{"formula": "MnP2O6", "sg": "P-31m", "case": "Cl substituting for O, 1 in 18", "xc": "PBEsol", "net spin moment of the cell [μB]": 14, "largest spin moment on one atom [μB]": 4.489}
{"formula": "aluminum antimonide (AlSb)", "sg": "F-43m", "case": "(110) surface, t_film = 6.5 Å", "xc": "PET-OMat-S (machine-learned potential)", "surface energy [J/m²]": 0.55}
{"formula": "CoSnO3", "sg": "R32", "xc": "PBEsol", "formation energy [eV per atom]": -1.25}
{"formula": "aluminum niobate (AlNbO4)", "sg": "Pbcn", "case": "(010) surface, t_film = 5.6 Å", "xc": "r2SCAN", "mean distance to the nearest neighbour [Å]": 1.795, "distance between the film's outermost nuclei [Å]": 4.397, "shortest distance between two atoms [Å]": 1.755}
{"formula": "InAlPSb", "sg": "P3m1", "case": "neutral P vacancy, 36-atom cell, from the pure elements", "xc": "PBEsol", "formation energy [eV]": 2.33}
{"formula": "Ge2Si2TaW", "sg": "Amm2", "case": "(010) surface, t_film = 9.3 Å", "xc": "PBEsol", "work function [eV]": 4.34}
{"formula": "Cl4MgNa2", "sg": "Pbam", "case": "(100) surface, t_film = 6.9 Å", "xc": "PBEsol+D3", "electron affinity [eV]": 2.32}
{"formula": "MoSSe", "sg": "P6_3mc", "case": "nanosheet, 3-layer", "xc": "LDA", "remark": "doubtful", "electron affinity [eV]": 3.90}
{"formula": "brookite titanium dioxide", "xc": "HSE06", "calculated band gap [eV]": 3.81, "lab value": "band gap 2.96 eV (brookite)"}
{"formula": "Ag2O3", "sg": "Fdd2", "case": "(010) surface, 6.4 Å film", "xc": "PBEsol", "electron affinity [eV]": 6.53}
{"formula": "GeO4Si", "sg": "I4_1md", "case": "(110) surface, t_film = 4.3 Å", "xc": "r2SCAN", "surface energy [J/m²]": 1.18}
{"formula": "Br6MgSn2", "sg": "P-31m", "case": "Mg_Sn[0] defect, 27-atom supercell, elemental reference states", "xc": "PBE", "remark": "doubtful: it includes the strain energy of another functional's geometry", "formation energy [eV]": -2.37}